First-principles data

PBEsol run on calcite-type BO3V finished: mean density of states in a window of roughly ±0.2 eV centred on EF = 0.409 states/eV per atom, spin polarisation near the Fermi level = 100 %, maximum site-projected spin moment = 1.552 Bohr magnetons
LDA run on CuTlAsCl (P3m1), at 2 GPa (remark: doubtful) finished: mean density of states in a window of roughly ±0.2 eV centred on EF = 0.645 states/eV per atom, average band velocity magnitude at EF = 3.603 10⁵ m/s